Computed values

According to PBEsol, a neutral zirconium vacancy (next to 8 In, 1 Mg and 3 Zr) in MgZr5In6 (P-1) (24-atom cell, from the pure elements) has a formation energy of 1.3 eV.
According to rev-vdW-DF2, a 2D sheet of MnBr2 (manganese(II) bromide) (P63mc) (1 layer) has a largest spin moment on one atom of 4.406 μB, a magnetocrystalline anisotropy (positive for an easy axis) of 0.015 meV/atom, a magnetocrystalline anisotropy per area of the film (positive for an easy axis) of 0.058 mJ/m² and an orbital moment of the most magnetic element of 0.011 μB.
According to PBEsol+DMFT, SrRh5P2 (Immm) has a largest lasting moment of a d shell in the paramagnet of 0.049 μB, a largest instantaneous moment of a d shell of 1.199 μB and a mass enhancement of the quasiparticles of 1.138.
According to mBEEF, the (0001) surface of Ag3Te (P63/mmc) (4.7 Å film) (remark: doubtful: the gap is so narrow that the bands may be crossed or inverted) has a computed smallest direct gap of 0.523 eV.